DFT results

Nb2TaN3 (P-6m2, No. 187), neutral Nb-on-Ta antisite, 24-atom supercell, referenced to the pure elements | GGA-PBE (remark: doubtful: it includes the strain energy of another functional's geometry) | formation energy E_f -0.03 eV
Ir3V (I4/mmm, No. 139), neutral Ir-on-vanadium antisite, 32-atom supercell, Ir-rich conditions | GGA-PBEsol | formation energy E_f -0.04 eV
Ga3AlO6 (R3), neutral O vacancy (site 2 of 2), 40-atom cell, from the pure elements | r²SCAN | formation energy E_f 5.71 eV
Ni4LaNaSi2 (P-6m2, No. 187), neutral La self-interstitial, 32-atom supercell, referenced to the pure elements | MACE-MPA-0 (machine-learned potential) | formation energy E_f -2.23 eV
MgPbSeTe (R3m, No. 160), neutral Se-site vacancy, 28-atom supercell, referenced to the pure elements | GGA-PBE | formation energy E_f 2.75 eV
LiRuZn2 (Fm-3m), neutral Zn vacancy, 32-atom cell, from the pure elements | SevenNet-0 (machine-learned potential) | formation energy E_f 1.90 eV
hexagonal dinickel phosphide, neutral Ni-site vacancy (4-fold site), 27-atom supercell, Ni-rich conditions | GGA-PBEsol | formation energy E_f 1.03 eV
spinel zinc gallate, neutral Ga-site vacancy, 28-atom supercell, referenced to the pure elements | revPBE+D3 (remark: doubtful: it includes the strain energy of another functional's geometry) | formation energy E_f 9.34 eV
Au2BiSbTe4 (P1), neutral Au vacancy (site 1 of 2), 32-atom cell, from the pure elements | GGA-PBE | formation energy E_f 0.32 eV
2H-tantalum(IV) sulfide (P63/mmc, No. 194), neutral Ta-site vacancy, 24-atom supercell, Ta-rich conditions | PBE+D3(BJ) | formation energy E_f 5.70 eV
ReTi2B2 (P4/mbm, No. 127), neutral B self-interstitial, 30-atom supercell, referenced to the pure elements | MACE-MPA-0 (machine-learned potential) | formation energy E_f 1.86 eV
B20 CoSi (P213), neutral Co vacancy, 32-atom cell, Co-rich | GGA-PBEsol | formation energy E_f 1.64 eV
ZnSnN2 (zinc tin nitride) (R3m, No. 160), neutral N-site vacancy (next to 1 Sn and 3 Zn), 28-atom supercell, referenced to the pure elements | RPBE (remark: doubtful: it includes the strain energy of another functional's geometry) | formation energy E_f 0.02 eV
SnGeSi2O8 (Cmm2, No. 35), neutral Sn-on-Si antisite (site 2 of 2), 24-atom supercell, referenced to the pure elements | r²SCAN (remark: doubtful: it includes the strain energy of another functional's geometry) | formation energy E_f 3.23 eV
Al2AsP (P3m1), neutral P-on-As antisite (site 2 of 3), 48-atom cell, from the pure elements | PBEsol+D3(BJ) (remark: doubtful: it includes the strain energy of another functional's geometry) | formation energy E_f -0.31 eV
GeSi5N8 (I-4, No. 82), neutral interstitial O, 28-atom supercell, referenced to the pure elements | GGA-PBE (remark: doubtful) | formation energy E_f 1.71 eV
AlInO3 (C2/m, No. 12), neutral Al-on-In antisite, 30-atom supercell, referenced to the pure elements | r²SCAN+D3(BJ) (remark: doubtful: it includes the strain energy of another functional's geometry) | formation energy E_f -2.60 eV
Mo2SSe3 (P3m1, No. 156), neutral S-on-Mo antisite (next to 3 S and 3 Se), 24-atom supercell, referenced to the pure elements | PET-OMat-S+D3(BJ) (machine-learned potential) | formation energy E_f 5.26 eV
beta-cadmium indium selenide (I-4, No. 82), neutral In-on-Cd antisite, 35-atom supercell, referenced to the pure elements | r²SCAN+D4 (remark: doubtful: it includes the strain energy of another functional's geometry) | formation energy E_f 0.91 eV
MoNbS4 (P-6m2, No. 187), neutral interstitial O, 24-atom supercell, referenced to the pure elements | PBE+D3(BJ) | formation energy E_f -0.33 eV
MnMg3Te4 (P-4m2, No. 115), neutral Mn-site vacancy, 32-atom supercell, referenced to the pure elements | GGA-PBE | formation energy E_f 1.70 eV
MgCu2-type W2Zr, neutral Zr-site vacancy, 24-atom supercell, W-rich conditions | MACE-MPA-0 (machine-learned potential) | formation energy E_f 4.83 eV
WMoS3Se (Cm), neutral Mo vacancy, 36-atom cell, from the pure elements | r²SCAN+rVV10 (remark: doubtful: it includes the strain energy of another functional's geometry) | formation energy E_f 6.70 eV
W3MoSSe7 (P3m1), neutral S-on-Se antisite (site 7 of 7), 36-atom cell, from the pure elements | PET-MAD-S 1.6+D3(BJ) (machine-learned potential) | formation energy E_f -0.49 eV
AlGa3N2P2 (Cm, No. 8), neutral Ga-site vacancy (next to 2 N), 32-atom supercell, referenced to the pure elements | r²SCAN+D3(BJ)-ATM (remark: doubtful: it includes the strain energy of another functional's geometry) | formation energy E_f 3.77 eV
AlInScN3 (P3m1, No. 156), neutral N-site vacancy (next to 3 Al and 3 In), 24-atom supercell, referenced to the pure elements | MACE-MPA-0 (machine-learned potential) | formation energy E_f 2.06 eV
Ge3Si (P3m1, No. 156), neutral Ge-site vacancy (site 3 of 6), 32-atom supercell, Si-rich conditions | GGA-PBE | formation energy E_f 2.18 eV
rock salt sodium iodide, neutral Na-site vacancy, 32-atom supercell, Na-rich conditions | MACE-MPA-0 (machine-learned potential) | formation energy E_f 2.75 eV
CuAu-type GaInAs2, neutral Ga-on-As antisite, 32-atom supercell, referenced to the pure elements | PBE+D3(BJ) (remark: doubtful: it includes the strain energy of another functional's geometry) | formation energy E_f 1.78 eV
Ge9Si7 (Pm, No. 6), neutral Ge-site vacancy (site 8 of 9), 32-atom supercell, Ge-rich conditions | GGA-PBEsol (remark: doubtful) | formation energy E_f 2.46 eV
PtTaSe4 (P-3m1, No. 164), neutral Pt self-interstitial, 24-atom supercell, referenced to the pure elements | rev-vdW-DF2 | formation energy E_f 0.89 eV
Ti2ZrHf3N6 (P-1, No. 2), neutral N-site vacancy (next to 3 Hf, 1 Ti and 2 Zr), 24-atom supercell, referenced to the pure elements | PET-OMAD-S (machine-learned potential) | formation energy E_f 3.28 eV